- amorphous InGaZnO4, In atom (bonded to 5 O; 3.18 Å from the defect) at an O vacancy holding two H (charge +2; as one H on metal and a hydroxyl; the missing O was bonded to 3 In and 1 Ga; nearest metals In at 2.1 Å, In at 2.2 Å, Ga at 2.3 Å, In at 2.4 Å and Ga at 3.4 Å): LAK on r2SCAN geometries (remark: such values missed their lab check, which had only other elements; a learned potential made the glass) quadrupole coupling C_Q of ¹¹⁵In 188 MHz